CsTiSe2 [C2/c], -2% biaxial strain in the (100) plane | PBEsol (remark: doubtful: the gap is so narrow that the bands may be inverted) | average electron effective mass 2.00 m_0
VS₂H [#160], +3% [11̄00] uniaxial strain | G0W0+BSE | exciton binding energy (lowest direct state) 0.220 eV | BSE refractive index at 589 nm 4.012
Sr₄CaHg [#123] | HSE06 | lowest zone-centre optic mode frequency (negative when imaginary) 33.15 cm^-1
Sn4PbHgSe6 [C2/m] | r²SCAN | volume per atom 27.0 Å^3/atom